crystal  space group  system  functional  remark  result  lab value
bismuth manganese iron oxide (Bi2MnFeO6)  No. 146  -  LAK  -  calculated energy band gap 0.00 eV  -
mercury cadmium zinc sulfide (HgCd2Zn2S5)  No. 160  (0001) in-plane biaxial strain of +2%  DFT-PBEsol  -  harmonic average of the effective mass of holes over crystal directions 0.249 mₑ; strain energy 5.627 meV/atom; mean biaxial stress (tension positive) 1.980 GPa  -
vanadium tungsten titanium oxide (VWTi2O8)  No. 47  -  DFT (LDA)  -  calculated energy band gap 0.00 eV  -
anatase-type SnO2  I41/amd  -1.2% biaxial strain in the (001) plane  DFT-r2SCAN  -  softest optical mode frequency at q = 0 (negative if unstable) 154.4 cm⁻¹; direction-averaged optical dielectric constant 3.742; directionally averaged long-wavelength refractive index 1.935  unstrained SnO2 (P42/mnm): refractive index = 2 (at 589 nm); unstrained SnO2 (rutile, P42/mnm): electronic permittivity = 3.92 (low temperature)
cubic Ni4N  -  -  DFT-PBE  -  bulk modulus 205 GPa  -
SnSeTe  No. 164  -  DFT (LDA)  -  density of states within about 0.2 eV of the Fermi energy 0.474 states/eV per atom  -
tantalum molybdenum nitride (TaMo5N6)  No. 12  under 2 GPa pressure  DFT-PBEsol  -  distance from Ta to its farthest first-shell neighbor 2.173 Å; change in cell volume -0.528 %  -
K3SbNb2O9  No. 123  -  DFT-PBE  -  formation energy from the elements -2.21 eV per atom  -
Ga4PAsSb2  No. 156  -  DFT-r2SCAN  without LO-TO splitting  highest Γ-point phonon frequency 350 cm⁻¹  -
cubic perovskite CsCdF3  -  (001) in-plane biaxial strain of -2%  DFT-PBEsol  without LO-TO splitting  highest Γ-point phonon frequency 438 cm⁻¹  -
Ge3Si  P-6m2  +3% uniaxial strain along [0001]  HSEsol  -  calculated smallest valence-to-conduction band gap at the same k-point 1.060 eV  -
cubic PbTiO3  -  -  DFT-r2SCAN  doubtful: it includes the strain energy of another functional's geometry  formation energy from the elements -2.56 eV per atom  PbTiO3 (distorted CaTiO3 type, P4mm): formation enthalpy = -286.5 kcal/mol (298 K)